Relaxed structures from a DFT study of interstitial Ti in MgZn7Se8 (F-43m)

They can include metastable forms and reference structures, such as a clean host or a free molecule. Learned potentials proposed many of the starting structures, and made any amorphous part.

A periodic cell (Mg4Se32TiZn28, charge +4), relaxed in r2SCAN with forces of up to 0.13 eV/Å left:
65
Lattice="0 11.4043 0 -11.4043 0 0 0 0 11.4043" pbc="T T T"
Mg -11.403 0.264 0.016
Zn -8.543 2.834 0.034
Zn -2.867 2.825 0.002
Zn -0.007 5.398 0.031
Mg -5.701 5.704 0.014
Ti -11.402 8.484 0.02
Zn -8.328 8.532 0.043
Zn -5.7 11.374 0.028
Se -4.281 1.415 1.421
Se -10.016 7.13 1.41
Se -1.386 9.869 1.403
Se -9.895 1.479 1.525
Se -7.134 4.223 1.461
Se -1.467 4.213 1.483
Se -4.252 7.125 1.508
Se -7.1 9.982 1.479
Zn -8.516 0.013 2.897
Zn -11.386 2.834 2.886
Zn -5.698 2.824 2.884
Zn -2.882 5.651 2.897
Zn -5.692 8.531 2.88
Zn -3.053 0.225 3.093
Zn -8.288 5.43 3.146
Zn -11.392 8.534 3.118
Se -1.388 1.422 4.313
Se -7.148 1.451 4.276
Se -9.96 4.213 4.295
Se -4.285 4.251 4.304
Se -7.108 7.142 4.319
Se -1.494 7.124 4.272
Se -4.223 9.909 4.254
Se -9.941 9.993 4.315
Zn -8.537 2.825 5.737
Zn -2.867 2.825 5.721
Mg -11.4 5.706 5.717
Zn -5.704 5.67 5.731
Zn -8.559 8.539 5.733
Zn -2.851 8.531 5.729
Zn -11.399 11.377 5.73
Mg -5.7 11.374 5.715
Se -10.01 1.425 7.141
Se -1.436 4.221 7.15
Se -7.122 4.257 7.148
Se -4.297 7.142 7.137
Se -1.457 9.992 7.124
Se -4.263 1.452 7.164
Se -9.917 7.128 7.174
Se -7.174 9.92 7.188
Zn -3.111 5.432 8.31
Zn -0.026 8.529 8.338
Zn -8.332 0.238 8.356
Zn -2.888 0.016 8.534
Zn -5.715 2.82 8.567
Zn -0.019 2.837 8.572
Zn -8.53 5.661 8.558
Zn -5.717 8.544 8.577
Se -1.508 1.475 9.913
Se -7.154 7.134 9.939
Se -7.114 1.415 10.035
Se -9.946 4.227 9.967
Se -4.269 4.215 9.98
Se -1.387 7.127 10.034
Se -10.021 9.869 10.036
Se -4.296 9.993 9.96
Zn -3.091 8.528 11.4

A periodic cell (Mg4Se32TiZn28, charge +3, atomic moments summing to 0.9 μB), relaxed in r2SCAN:
65
Lattice="0 11.4043 0 -11.4043 0 0 0 0 11.4043" pbc="T T T"
Mg -5.713 5.689 0.019
Zn -0.018 5.675 0.012
Zn -5.715 11.378 0.023
Se -4.305 1.433 1.415
Se -1.463 4.277 1.416
Se -9.964 7.087 1.407
Se -7.114 9.924 1.416
Se -9.969 1.416 1.482
Se -7.183 4.219 1.473
Se -4.243 7.147 1.486
Se -1.446 9.952 1.483
Zn -11.39 3.034 2.836
Zn -0.032 8.318 2.84
Zn -8.361 11.386 2.846
Zn -5.732 2.826 2.854
Zn -8.567 5.673 2.858
Zn -2.87 5.675 2.868
Zn -5.706 8.521 2.87
Zn -3.06 11.381 2.858
Ti -0.01 11.382 2.951
Se -1.438 1.428 4.283
Se -7.162 1.462 4.276
Se -9.93 4.24 4.278
Se -4.316 4.269 4.262
Se -7.123 7.088 4.264
Se -1.504 7.126 4.28
Se -9.975 9.945 4.292
Se -4.269 9.903 4.281
Zn -8.554 2.841 5.741
Zn -5.721 5.68 5.731
Mg -0.011 5.685 5.712
Zn -2.891 8.515 5.747
Mg -5.713 11.389 5.715
Zn -3.085 3.039 5.917
Zn -8.371 8.334 5.894
Zn -0.015 11.378 5.95
Se -7.14 4.262 7.144
Se -9.963 1.428 7.173
Se -4.281 1.428 7.199
Se -1.461 4.245 7.185
Se -9.966 7.121 7.189
Se -4.301 7.106 7.15
Se -7.158 9.939 7.181
Se -1.469 9.929 7.182
Zn -5.734 2.848 8.585
Zn -0.029 2.831 8.567
Zn -8.554 5.669 8.583
Zn -2.883 5.689 8.577
Zn -5.719 8.523 8.577
Zn -0.003 8.518 8.576
Zn -8.557 11.373 8.577
Zn -2.877 11.393 8.583
Se -1.505 1.474 9.935
Se -9.929 9.898 9.932
Se -7.131 1.382 9.992
Se -4.267 4.235 9.954
Se -10.019 4.261 9.982
Se -7.167 7.135 9.955
Se -1.42 7.099 9.985
Se -4.297 9.975 9.99
Mg -0.009 11.39 11.232
Zn -8.434 2.967 11.253
Zn -3.001 8.392 11.259
Zn -2.888 2.854 11.392
Zn -8.551 8.516 11.387

A periodic cell (Mg4Se32TiZn28, charge +3, atomic moments summing to 0.9 μB), relaxed in r2SCAN:
65
Lattice="0 11.4043 0 -11.4043 0 0 0 0 11.4043" pbc="T T T"
Zn -8.608 2.88 0.021
Zn -11.392 5.654 0.028
Se -4.297 1.328 1.444
Se -1.468 4.269 1.426
Se -10.011 7.135 1.436
Se -4.246 7.278 1.449
Ti -4.277 9.949 1.446
Se -7.097 9.984 1.416
Se -9.964 1.442 1.461
Se -7.166 4.236 1.46
Se -1.577 9.934 1.467
Zn -11.375 2.892 2.829
Zn -8.607 5.659 2.832
Zn -8.603 0.036 2.9
Zn -5.795 2.849 2.903
Zn -2.835 5.665 2.898
Zn -0.016 8.505 2.905
Zn -2.692 0.206 3.036
Zn -5.965 8.421 3.016
Se -4.246 9.953 4.139
Se -7.197 1.443 4.268
Se -9.954 4.237 4.252
Se -4.307 4.264 4.254
Se -1.488 7.145 4.255
Se -10.008 9.972 4.263
Se -1.342 1.527 4.37
Se -7.239 7.03 4.373
Mg -5.735 0.009 5.712
Zn -8.588 2.847 5.728
Zn -2.896 2.885 5.748
Zn -5.703 5.659 5.743
Mg -0.004 5.687 5.714
Zn -2.829 8.498 5.74
Zn -8.61 8.572 5.743
Zn -11.389 11.375 5.746
Se -10.004 1.424 7.135
Se -7.151 4.272 7.127
Se -4.308 7.147 7.138
Se -1.468 9.978 7.133
Se -4.26 1.439 7.17
Se -1.48 4.243 7.161
Se -9.955 7.151 7.163
Se -7.167 9.942 7.168
Zn -5.702 2.885 8.518
Zn -0.023 2.858 8.543
Zn -2.902 5.654 8.518
Zn -11.377 8.576 8.507
Zn -8.611 11.379 8.524
Zn -2.834 0.039 8.561
Zn -8.589 5.67 8.551
Zn -5.791 8.504 8.557
Se -7.225 1.511 9.891
Se -1.461 1.456 9.947
Se -1.339 7.029 9.87
Se -4.261 4.232 9.968
Se -10.005 4.266 9.979
Se -7.194 7.128 9.955
Se -9.962 9.936 9.963
Se -4.301 9.966 10.076
Zn -2.688 8.372 11.183
Zn -5.915 0.162 11.264
Mg -0.018 0.006 11.394
Zn -2.83 2.844 11.364
Mg -5.731 5.696 11.401
Zn -8.609 8.481 11.362

A periodic cell (Mg4Se32TiZn28, charge +1, atomic moments summing to 2.3 μB), relaxed in r2SCAN with forces of up to 0.12 eV/Å left:
65
Lattice="0 11.4043 0 -11.4043 0 0 0 0 11.4043" pbc="T T T"
Zn -8.623 8.591 0.004
Mg -0.005 11.401 0.022
Se -4.285 1.389 1.439
Se -9.938 1.476 1.45
Se -7.128 4.273 1.425
Se -1.421 4.256 1.444
Se -9.992 7.122 1.419
Se -4.291 7.108 1.434
Se -1.486 9.93 1.447
Se -7.146 9.968 1.419
Ti -4.27 4.237 1.467
Zn -8.547 5.722 2.845
Zn -11.395 8.578 2.822
Zn -8.595 11.375 2.828
Zn -11.397 2.815 2.885
Zn -5.744 8.53 2.855
Zn -2.84 11.37 2.882
Zn -5.83 2.734 2.984
Zn -2.748 5.807 2.985
Se -9.938 4.249 4.225
Se -4.266 9.92 4.23
Se -7.246 1.407 4.296
Se -1.435 1.413 4.286
Se -4.281 4.266 4.317
Se -7.154 7.134 4.286
Se -1.421 7.23 4.289
Se -10.005 9.987 4.269
Zn -2.839 2.816 5.735
Zn -8.596 2.873 5.733
Zn -5.742 5.723 5.716
Mg -0.007 5.678 5.7
Zn -8.589 8.566 5.699
Zn -2.892 8.568 5.731
Mg -5.689 11.399 5.702
Zn -0.026 11.389 5.715
Se -10.005 1.429 7.118
Se -7.147 4.284 7.137
Se -4.301 7.128 7.137
Se -9.99 7.175 7.136
Se -7.191 9.974 7.128
Se -1.455 9.977 7.128
Se -4.267 1.469 7.182
Se -1.487 4.254 7.174
Zn -11.394 2.879 8.525
Zn -8.625 5.701 8.514
Zn -5.729 8.598 8.506
Zn -0.032 8.554 8.547
Zn -8.589 11.401 8.538
Zn -2.893 11.373 8.536
Zn -5.746 2.843 8.572
Zn -2.873 5.713 8.572
Se -7.293 7.274 9.832
Se -1.417 1.408 9.871
Se -9.99 9.964 9.928
Se -7.152 1.41 9.97
Se -9.993 4.283 9.982
Se -4.288 4.257 9.998
Se -1.443 7.125 9.977
Se -4.302 9.966 9.975
Mg -5.883 5.866 11.229
Zn -2.749 2.706 11.301
Zn -8.547 2.854 11.379
Zn -0.022 5.71 11.394
Zn -2.872 8.533 11.39
Zn -5.74 11.389 11.383

A periodic cell (Mg4Se32TiZn28, atomic moments summing to 1.5 μB), relaxed in r2SCAN with forces of up to 0.15 eV/Å left:
65
Lattice="0 11.4043 0 -11.4043 0 0 0 0 11.4043" pbc="T T T"
Mg -0.674 0.512 0.669
Se -4.599 1.56 1.237
Se -1.282 9.545 1.28
Se -7.219 4.294 1.413
Se -1.399 4.356 1.394
Se -9.91 7.082 1.39
Se -4.278 7.125 1.445
Se -7.134 9.94 1.406
Se -9.871 1.454 1.467
Zn -2.547 11.181 2.54
Ti -2.571 2.318 2.566
Zn -5.885 2.879 2.82
Zn -8.514 5.737 2.848
Zn -2.848 5.746 2.836
Zn -5.657 8.587 2.842
Zn -8.525 11.364 2.841
Zn -11.221 2.831 2.919
Zn -11.323 8.397 2.881
Se -4.122 10.005 4.118
Se -4.228 4.181 4.225
Se -7.176 1.433 4.262
Se -9.868 4.304 4.283
Se -7.07 7.143 4.261
Se -1.455 7.12 4.272
Se -9.95 9.928 4.252
Se -1.24 1.561 4.593
Mg -5.637 11.37 5.633
Zn -8.547 2.827 5.729
Mg -11.367 5.72 5.741
Zn -5.683 5.695 5.678
Zn -8.514 8.528 5.712
Zn -2.845 8.587 5.654
Zn -11.287 11.291 5.792
Zn -2.821 2.88 5.883
Se -9.933 1.403 7.147
Se -7.102 4.28 7.097
Se -4.265 7.141 7.067
Se -1.41 9.942 7.131
Se -7.135 9.958 7.129
Se -4.264 1.433 7.172
Se -1.416 4.295 7.215
Se -9.927 7.201 7.188
Zn -11.37 2.826 8.532
Zn -5.731 2.828 8.542
Zn -8.526 5.714 8.522
Zn -2.852 5.737 8.512
Zn -5.717 8.529 8.509
Zn -2.845 11.364 8.524
Zn -11.32 8.635 8.644
Zn -8.597 11.311 8.592
Se -7.151 1.403 9.927
Se -1.469 1.455 9.866
Se -9.937 4.25 9.934
Se -4.286 4.303 9.865
Se -1.392 7.083 9.904
Se -7.192 7.201 9.922
Se -4.258 9.928 9.947
Se -10.063 10.11 10.062
Zn -2.924 2.827 11.217
Zn -11.307 5.739 11.302
Zn -2.881 8.4 11.317
Zn -8.647 8.631 11.318
Zn -5.797 11.291 11.284
Zn -8.536 2.823 11.368
Mg -5.746 5.718 11.363

A periodic cell (Mg4Se32TiZn28, charge +3, atomic moments summing to 0.9 μB), relaxed in r2SCAN:
65
Lattice="0 11.4043 0 -11.4043 0 0 0 0 11.4043" pbc="T T T"
Zn -5.74 0.032 0.034
Mg -0.023 0.011 -0.001
Zn -8.552 2.814 0.036
Zn -2.869 2.826 0.01
Mg -5.705 5.686 -0.001
Zn -0.051 5.715 0.033
Zn -2.833 8.527 0.04
Zn -8.618 8.594 0.032
Se -4.298 1.424 1.419
Se -1.445 4.268 1.412
Se -9.977 7.121 1.427
Se -1.474 9.949 1.449
Se -7.137 9.957 1.422
Se -9.965 1.46 1.455
Se -7.177 4.257 1.455
Se -4.277 7.161 1.459
Zn -8.54 0.041 2.802
Zn -2.865 0.009 2.822
Zn -5.738 2.815 2.812
Zn -0.036 2.835 2.833
Zn -8.609 5.646 2.838
Zn -2.828 5.723 2.805
Zn -0.068 8.526 2.81
Zn -5.669 8.595 2.846
Se -7.174 1.458 4.248
Se -9.977 4.23 4.235
Se -4.197 4.194 4.178
Se -4.252 9.966 4.232
Se -10.086 10.079 4.163
Se -1.445 1.42 4.26
Se -1.483 7.16 4.257
Se -7.152 7.133 4.367
Zn -5.564 5.501 5.529
Zn -8.748 8.743 5.494
Zn -8.625 2.812 5.648
Mg -5.703 0 5.681
Zn -0.057 0.036 5.715
Zn -2.828 2.81 5.715
Mg -0.019 5.683 5.679
Zn -2.87 8.592 5.654
Se -9.981 1.414 7.129
Se -7.133 4.33 7.107
Ti -7.153 7.143 7.13
Se -4.393 7.122 7.13
Se -9.86 7.184 7.135
Se -1.443 9.96 7.115
Se -4.27 1.458 7.152
Se -1.479 4.259 7.154
Se -7.177 9.849 7.162
Zn -2.823 0.045 8.518
Zn -0.058 2.816 8.525
Zn -8.61 0.01 8.598
Zn -5.669 2.818 8.599
Zn -2.864 5.638 8.597
Zn -0.054 8.592 8.594
Zn -8.725 5.492 8.689
Zn -5.515 8.731 8.736
Se -7.167 7.177 9.837
Se -1.476 1.464 9.941
Se -9.968 9.936 9.944
Se -7.145 1.42 9.961
Se -4.264 4.23 9.96
Se -1.448 7.118 9.955
Se -10.08 4.19 10.056
Se -4.186 10.081 10.062

A periodic cell (Mg8Se64TiZn56, charge +4), relaxed in r2SCAN with forces of up to 0.14 eV/Å left:
129
Lattice="-11.4043 0 11.4043 0 11.4043 11.4043 -11.4043 11.4043 0" pbc="T T T"
Zn -2.85 2.85 0.024
Zn -0.024 2.85 2.85
Zn -8.494 5.708 2.84
Zn -5.706 8.494 2.838
Zn -11.4 8.612 2.84
Zn -8.612 11.401 2.838
Zn -2.851 0.025 2.851
Zn -5.678 2.851 2.852
Zn -2.851 5.677 2.851
Se -4.278 4.276 4.278
Se -7.129 7.129 4.287
Se -9.976 9.975 4.285
Se -12.828 12.826 4.278
Zn -8.493 2.838 5.707
Zn -2.852 2.851 5.678
Mg -11.38 5.721 5.725
Zn -5.695 5.697 5.695
Zn -2.837 8.494 5.706
Zn -14.263 8.613 5.706
Zn -8.554 8.555 5.709
Zn -11.41 11.411 5.694
Mg -5.721 11.378 5.723
Zn -8.612 14.264 5.705
Mg -11.401 17.102 5.703
Se -7.13 4.286 7.13
Se -4.286 7.13 7.129
Se -12.819 9.976 7.13
Se -9.977 12.818 7.13
Se -15.646 12.863 7.143
Se -12.866 15.643 7.145
Se -9.938 7.169 7.168
Se -7.168 9.939 7.168
Zn -5.708 2.839 8.493
Zn -2.84 5.708 8.493
Zn -14.266 11.402 8.494
Zn -11.402 14.266 8.494
Zn -11.399 2.836 8.613
Zn -14.264 5.706 8.613
Zn -8.554 5.711 8.553
Zn -11.397 8.555 8.553
Zn -5.709 8.555 8.553
Zn -8.554 11.399 8.553
Zn -2.837 11.401 8.612
Zn -5.705 14.264 8.612
Se -7.168 7.169 9.938
Se -9.938 9.939 9.938
Se -12.828 12.825 9.901
Se -15.685 15.682 9.895
Se -9.976 4.283 9.975
Se -12.819 7.128 9.978
Se -15.65 9.954 9.958
Se -4.284 9.975 9.976
Se -7.13 12.818 9.978
Se -18.55 12.855 9.959
Se -9.957 15.648 9.957
Se -12.858 18.548 9.959
Zn -17.385 11.12 11.122
Zn -14.256 14.258 11.126
Zn -11.122 17.384 11.122
Zn -8.613 2.837 11.398
Zn -11.411 5.694 11.41
Mg -5.724 5.722 11.38
Zn -14.267 8.493 11.401
Zn -8.554 8.555 11.396
Zn -2.839 8.612 11.399
Mg -11.383 11.381 11.384
Zn -5.695 11.411 11.41
Zn -8.495 14.266 11.401
Mg -5.702 17.102 11.403
Mg -11.401 22.802 11.403
Se -12.828 4.275 12.829
Se -9.978 7.129 12.819
Se -12.828 9.895 12.828
Se -7.13 9.977 12.819
Se -9.9 12.826 12.829
Se -4.278 12.826 12.829
Se -18.614 15.682 12.823
Se -15.685 18.61 12.824
Se -15.646 7.141 12.865
Se -18.55 9.956 12.858
Se -21.367 12.862 12.864
Se -15.64 12.866 12.869
Se -12.866 15.641 12.867
Se -7.145 15.643 12.867
Se -9.959 18.548 12.859
Se -12.865 21.363 12.866
Zn -8.613 5.706 14.264
Zn -11.402 8.492 14.267
Zn -5.706 8.614 14.263
Zn -14.256 11.127 14.254
Zn -8.494 11.402 14.267
Zn -17.389 14.258 14.255
Ti -14.256 14.256 14.256
Zn -11.127 14.258 14.256
Zn -14.259 17.388 14.259
Se -12.864 7.14 15.647
Se -12.869 12.867 15.64
Se -7.143 12.862 15.647
Se -21.364 15.642 15.643
Se -15.646 15.642 15.647
Se -18.549 18.546 15.647
Se -15.644 21.363 15.644
Se -15.681 9.895 15.682
Se -9.957 9.954 15.651
Se -18.61 12.823 15.683
Se -9.895 15.681 15.686
Se -12.824 18.609 15.686
Zn -19.955 19.952 17.121
Mg -17.106 22.802 17.107
Zn -11.121 11.12 17.385
Zn -14.256 14.258 17.388
Zn -17.385 17.385 17.386
Se -18.549 15.646 18.55
Se -12.856 9.956 18.551
Se -15.682 12.823 18.612
Se -9.958 12.855 18.551
Se -12.823 15.681 18.614
Se -15.647 18.547 18.55
Se -21.347 18.561 18.565
Se -18.565 21.343 18.565
Zn -19.954 17.121 19.954
Zn -22.79 19.955 19.956
Zn -17.121 19.952 19.955
Zn -19.956 22.789 19.956
Se -18.564 18.561 21.349
Se -21.347 21.344 21.348
Se -12.863 12.862 21.368
Se -15.643 15.641 21.365
Zn -19.956 19.954 22.79

A periodic cell (Mg8Se64TiZn56, charge +2, atomic moments summing to 1.7 μB), relaxed in r2SCAN:
129
Lattice="-11.4043 0 11.4043 0 11.4043 11.4043 -11.4043 11.4043 0" pbc="T T T"
Zn -2.83 2.834 0.015
Mg -5.687 5.689 0.006
Zn -8.575 8.576 0.019
Mg -11.404 11.404 0.007
Zn -2.833 0.013 2.837
Zn -0.01 2.835 2.835
Zn -5.688 2.847 2.858
Zn -8.543 5.698 2.863
Zn -2.848 5.692 2.854
Zn -5.696 8.548 2.86
Zn -11.399 8.563 2.853
Zn -8.561 11.401 2.85
Se -4.272 4.273 4.277
Se -7.123 7.126 4.277
Se -9.973 9.974 4.275
Se -12.825 12.827 4.276
Zn -2.851 2.849 5.692
Zn -8.542 2.855 5.701
Mg -11.392 5.698 5.705
Zn -5.699 5.702 5.705
Mg -0.007 5.687 5.689
Zn -2.854 8.549 5.701
Zn -14.236 8.583 5.672
Zn -8.549 8.552 5.706
Zn -11.398 11.402 5.69
Mg -5.699 11.393 5.705
Zn -8.585 14.233 5.667
Se -7.124 4.271 7.129
Se -4.271 7.127 7.129
Se -12.827 9.971 7.126
Se -9.97 12.829 7.128
Se -9.942 7.158 7.161
Se -7.156 9.942 7.163
Se -15.652 12.856 7.154
Se -12.861 15.648 7.156
Zn -5.696 2.857 8.545
Zn -2.857 5.7 8.548
Zn -14.204 11.455 8.516
Zn -11.433 14.227 8.524
Zn -8.57 0.003 8.574
Zn -11.393 2.845 8.565
Zn -14.238 5.675 8.582
Zn -8.546 5.706 8.551
Zn -11.388 8.552 8.55
Zn -5.7 8.552 8.554
Zn -0.025 8.581 8.581
Zn -8.545 11.395 8.552
Zn -2.844 11.4 8.566
Zn -5.658 14.228 8.594
Zn -16.89 8.714 8.744
Zn -8.701 16.935 8.68
Se -7.156 7.158 9.947
Se -9.94 9.944 9.945
Se -15.644 15.643 9.94
Se -9.97 4.271 9.975
Se -12.826 7.123 9.974
Se -4.269 9.975 9.978
Se -18.53 12.82 9.965
Se -7.12 12.827 9.979
Se -12.853 12.869 9.956
Se -12.827 18.53 9.972
Se -15.569 10.082 10.083
Se -10.048 15.603 10.06
Zn -8.56 2.846 11.397
Zn -11.395 5.688 11.401
Mg -5.7 5.698 11.396
Zn -8.544 8.554 11.393
Zn -2.847 8.564 11.401
Zn -17.137 11.45 11.448
Mg -11.394 11.399 11.401
Zn -5.682 11.401 11.405
Zn -8.517 14.222 11.442
Zn -14.256 14.266 11.399
Zn -11.435 17.14 11.44
Zn -14.206 8.52 11.451
Se -12.824 4.274 12.83
Se -9.97 7.127 12.83
Se -18.528 9.968 12.829
Se -7.121 9.974 12.83
Se -15.669 12.835 12.836
Se -4.27 12.827 12.832
Se -12.826 15.677 12.834
Se -9.964 18.53 12.831
Se -15.647 7.155 12.862
Se -12.855 9.956 12.872
Se -21.344 12.858 12.859
Se -9.948 12.864 12.865
Se -18.567 15.648 12.862
Se -7.15 15.649 12.866
Se -15.647 18.566 12.859
Se -12.857 21.345 12.862
Zn -8.584 5.672 14.234
Zn -11.433 8.524 14.225
Zn -5.659 8.593 14.227
Zn -8.513 11.446 14.218
Zn -17.133 14.228 14.227
Zn -14.218 17.141 14.223
Zn -14.258 11.403 14.267
Zn -11.393 14.264 14.262
Se -15.642 9.941 15.647
Se -10.053 10.066 15.596
Se -21.357 15.643 15.642
Se -15.6 15.608 15.61
Se -15.637 21.359 15.643
Se -12.857 7.157 15.65
Se -12.824 12.831 15.679
Se -18.563 12.86 15.652
Se -7.149 12.854 15.658
Se -9.936 15.643 15.65
Se -18.522 18.538 15.703
Se -12.858 18.566 15.656
Zn -8.716 8.673 16.907
Zn -16.972 16.956 16.957
Zn -11.434 11.441 17.14
Zn -14.22 14.225 17.138
Mg -17.093 22.799 17.099
Se -12.825 9.972 18.531
Se -9.96 12.819 18.535
Se -18.521 15.702 18.537
Ti -18.533 18.545 18.54
Se -15.73 18.546 18.544
Se -15.644 12.858 18.568
Se -12.859 15.649 18.573
Se -21.31 18.572 18.563
Se -18.547 21.26 18.574
Se -18.547 18.578 21.287
Se -21.345 21.342 21.347
Se -12.854 12.857 21.35
Se -15.635 15.641 21.364

A periodic cell (Mg8Se64TiZn56, charge +1, atomic moments summing to 2.3 μB), relaxed in r2SCAN:
129
Lattice="-11.4043 0 11.4043 0 11.4043 11.4043 -11.4043 11.4043 0" pbc="T T T"
Mg -0.009 0.003 0.008
Zn -2.844 2.841 0.007
Mg -5.691 5.689 0.003
Zn -8.573 8.572 0.009
Zn -2.845 0.005 2.844
Zn -0.009 2.841 2.842
Zn -5.697 2.852 2.853
Zn -8.55 5.703 2.857
Zn -2.853 5.696 2.852
Zn -11.403 8.56 2.852
Zn -5.703 8.55 2.856
Zn -8.561 11.402 2.851
Se -4.277 4.275 4.276
Se -7.127 7.126 4.276
Se -9.976 9.973 4.276
Se -12.832 12.827 4.276
Mg -5.692 0 5.692
Zn -8.55 2.857 5.702
Zn -2.854 2.852 5.696
Mg -11.396 5.7 5.704
Zn -5.704 5.703 5.703
Mg -0.004 5.688 5.691
Zn -2.858 8.55 5.702
Zn -14.245 8.573 5.68
Zn -8.552 8.551 5.704
Zn -11.404 11.401 5.693
Mg -5.703 11.394 5.703
Zn -8.574 14.243 5.679
Se -7.129 4.274 7.128
Se -4.277 7.126 7.127
Se -12.828 9.97 7.125
Se -9.974 12.824 7.123
Se -9.944 7.159 7.16
Se -7.161 9.942 7.16
Se -15.654 12.862 7.155
Se -12.865 15.651 7.156
Zn -5.703 2.857 8.549
Zn -2.858 5.703 8.549
Zn -11.396 8.55 8.55
Zn -14.226 11.434 8.523
Zn -8.551 11.395 8.549
Zn -11.435 14.226 8.522
Zn -8.573 0.009 8.572
Zn -11.403 2.851 8.561
Zn -14.245 5.681 8.572
Zn -8.552 5.705 8.551
Zn -5.706 8.551 8.551
Zn -0.011 8.573 8.573
Zn -2.853 11.402 8.561
Zn -5.681 14.244 8.573
Zn -16.967 8.681 8.681
Zn -8.684 16.963 8.68
Se -7.16 7.158 9.944
Se -9.941 9.939 9.941
Se -15.65 15.648 9.94
Se -9.976 4.274 9.976
Se -12.827 7.122 9.973
Se -15.608 10.045 10.048
Se -4.277 9.973 9.976
Se -18.536 12.829 9.973
Se -7.124 12.825 9.973
Se -12.861 12.86 9.952
Se -10.048 15.605 10.048
Se -12.832 18.534 9.973
Zn -8.562 2.85 11.401
Zn -11.404 5.691 11.402
Mg -5.704 5.7 11.396
Zn -14.227 8.524 11.434
Zn -8.551 8.549 11.395
Zn -2.854 8.559 11.403
Zn -17.135 11.433 11.433
Mg -11.397 11.395 11.397
Zn -5.694 11.401 11.402
Zn -8.523 14.226 11.434
Zn -14.261 14.262 11.394
Zn -11.433 17.136 11.433
Se -12.832 4.272 12.831
Se -9.975 7.121 12.826
Se -18.536 9.97 12.832
Se -7.125 9.97 12.827
Se -15.672 12.828 12.829
Se -4.277 12.827 12.831
Se -12.83 15.672 12.83
Se -9.973 18.534 12.832
Se -15.653 7.154 12.863
Se -12.863 9.95 12.862
Se -21.35 12.859 12.862
Se -9.952 12.86 12.861
Se -18.57 15.648 12.859
Se -7.156 15.651 12.865
Se -15.653 18.566 12.858
Se -12.865 21.345 12.864
Zn -8.574 5.68 14.243
Zn -11.435 8.523 14.226
Zn -5.681 8.572 14.244
Zn -8.523 11.434 14.226
Zn -17.136 14.225 14.226
Zn -14.226 17.137 14.226
Zn -14.262 11.396 14.261
Zn -11.396 14.262 14.26
Se -15.649 9.939 15.649
Se -10.049 10.046 15.607
Se -21.357 15.641 15.643
Se -15.608 15.606 15.609
Se -9.94 15.648 15.649
Se -15.645 21.354 15.644
Se -12.864 7.153 15.653
Se -12.829 12.828 15.672
Se -18.568 12.856 15.652
Se -7.155 12.862 15.653
Se -18.527 18.526 15.681
Se -12.858 18.566 15.653
Zn -8.682 8.678 16.964
Zn -16.974 16.973 16.974
Zn -11.433 11.433 17.135
Zn -14.226 14.226 17.135
Se -12.833 9.971 18.536
Se -9.973 12.83 18.536
Se -18.53 15.679 18.528
Ti -18.539 18.535 18.536
Se -15.683 18.528 18.527
Se -15.652 12.857 18.568
Se -12.86 15.649 18.569
Se -21.342 18.565 18.567
Se -18.569 21.339 18.568
Se -12.862 12.859 21.349
Se -18.568 18.566 21.34
Se -15.644 15.642 21.356
Se -21.354 21.352 21.354
